compound  symmetry  theory  volume [Å³/atom]
Y2CTe  P63/mmc  DFT-r2SCAN  22.5